Crystal, Space group, Theory, Calculated band gap [eV]
SrAgZn2In, Imm2, hybrid DFT (HSE06), 0.00